DFT results

| formula | system | functional | remark | quadrupole coupling C_Q of ⁶⁷Zn [MHz] |
|---|---|---|---|---|
| InGaZnO4 quenched into the amorphous state at 270 K ps⁻¹ | Zn atom (bonded to 4 O at 1.97 to 2.02 Å), defect-free, quenched sample 2 | r2SCAN with semicore states | such values missed their lab check; a learned potential made the glass | 14.1 |